DFT results

Q: What does DFT-r2SCAN give for AgCaSr in #62?
A: The ρ × λ (worst axis) is 27.2 ×10⁻¹⁶ Ω m².

Q: What does r2SCAN+U give for FeMgP$_{4}$O$_{12}$ in #15?
A: The heat of formation is -2.50 eV/atom.

Q: What does DFT-r2SCAN give for Ga$_{3}$In$_{2}$P$_{3}$S$_{3}$ in #25?
A: The calculated band gap is 1.57 eV.

Q: What does DFT-r2SCAN give for GaIrRhSc in #47?
A: The orbital-resolved DOS at E$_{F}$ for Sc 3d (eV⁻¹ per Sc atom) is 0.078, the orbital-resolved DOS at E$_{F}$ for Rh 4d (eV⁻¹ per Rh atom) is 0.11, the orbital-resolved DOS at E$_{F}$ for Ir 5d (eV⁻¹ per Ir atom) is 0.12, the orbital-resolved DOS at E$_{F}$ for Ga 4s (eV⁻¹ per Ga atom) is 0.026 and the orbital-resolved DOS at E$_{F}$ for Ga 4p (eV⁻¹ per Ga atom) is 0.11.

Task: estimate the DFT-r2SCAN result for Rh₂ErB₂C in #139 (remark: metallic, and in good metals electrons carry most of the heat).
Answer: ratio of bulk to shear moduli (K/G) 4.23, P-wave velocity V$_{P}$ 5.56 km/s, shear sound velocity 2.36 km/s, Debye velocity 2.66 km/s, T$_{D}$ 345 K and theoretical minimum κ$_{L}$ 1.1 W m⁻¹ K⁻¹

Q: What does r2SCAN+rVV10 give for K4BiPu3S8 in R-3m?
A: The E$_{hull}$ is 0.0 meV atom⁻¹, the E$_{coh}$ per atom is 4.35 eV/atom, the density ρ is 5.25 g/cm3 and the formation energy per atom including spin-orbit coupling is -1.689 eV/atom.

Q: What does DFT-r2SCAN give for W$_{2}$VB$_{2}$ in #127?
A: The real relative permittivity (n² − k²) at 633 nm is 1.1 and the imaginary part of the dielectric function at 633 nm is 26.

Task: estimate the DFT-r2SCAN result for ZrTiPd6 in P4/mmm.
Answer: net magnetization 0.00 μB/atom